4H-ZnS (P63mc), In substituting for Zn (site 2 of 2), 25% In; RPBE (remark: doubtful: the moment doesn't fit the electron count, so bands are partly filled on this k-mesh); net spin magnetisation per cell: 0.714 μB; maximum atom-resolved spin moment: 0.263 μB
LiAg (I41/amd), (001) surface, 7.5 Å film; DFT (PBE); nearest-neighbor distance averaged over all atoms: 2.782 Å; film thickness (nucleus to nucleus): 6.155 Å; minimum interatomic distance: 2.765 Å